Simulation summary

r2SCAN gives W2Ce2N5H (space group No. 38) an avg. Bader vol. (Ce) of 17.1 Å3, an avg. Bader vol. (W) of 10.5 Å3, an avg. Bader vol. (N) of 11.9 Å3 and an avg. Bader vol. (H) of 6.0 Å3.
r2SCAN predicts that Zr5Co4Ru (space group P4/mmm) has an avg. Bader vol. (Zr) of 14.2 Å3, an avg. Bader vol. (Co) of 18.6 Å3 and an avg. Bader vol. (Ru) of 21.8 Å3.
r2SCAN gives FeMn3Zr2 (space group No. 5) an avg. Bader vol. (Zr) of 15.5 Å3, an avg. Bader vol. (Mn) of 15.9 Å3 and an avg. Bader vol. (Fe) of 16.6 Å3.
r2SCAN+rVV10 predicts that AcRb3O3 (space group No. 74) has an avg. Bader vol. (Rb) of 28.7 Å3, an avg. Bader vol. (Ac) of 26.2 Å3 and an avg. Bader vol. (O) of 19.3 Å3.